Calculated properties

When rock-salt PbTe in Fm-3m, no. 225 is calculated with PET-MAD, in a cluster expansion on structures that the potential relaxed and DFT didn't, the antisite fraction at 1000 K from an MLIP-based cluster expansion is 0.0 % and the chemical ordering energy from a cluster expansion fitted to a machine-learning potential is 361 meV per atom.